| Formula | System | Method | Remark | Shortest bond length Hf-O [Å] | Longest bond length Hf-O [Å] | Shortest bond length Hf-F (to the adsorbate) [Å] | Longest bond length Hf-F (to the adsorbate) [Å] |
|---|---|---|---|---|---|---|---|
| clean (001) face of HfO2 in the monoclinic phase | surface Hf atom (bonded to 5 O, and to 2 F of the adsorbate; 0.8 Å below the adsorbate-free surface's top heavy atom) beside intact adsorbed WF6, at a coverage of 0.95/nm² | r2SCAN+rVV10 | the surface is metastable, as it has a lower form; at best metastable, as a reacted form is lower; a bond of the surface opens | 1.92 | 2.44 | 2.13 | 2.36 |